Simulation summary

SevenNet-0 (machine-learned potential) run on Sc-Li-Sn compound ScLi₄Sn in F4̄3m, No. 216 finished: longitudinal speed of sound in a polycrystal = 4.182 km/s, transverse speed of sound in a polycrystal = 1.738 km/s, elastic Debye temperature = 226.4 K
PBEsol run on Eu-Hg compound EuHg in Pm3̄m, No. 221 finished: longitudinal speed of sound in a polycrystal = 2.659 km/s, transverse speed of sound in a polycrystal = 1.471 km/s, elastic Debye temperature = 162.0 K